Task: estimate the r2SCAN-D4//ωB97X-D3(BJ) result for dissociative electron attachment to gas-phase ReO2Br yielding ReO2⁻ + Br (remark: not checked against measurements).
Answer: thermodynamic threshold (T = 0 K) 1.93 eV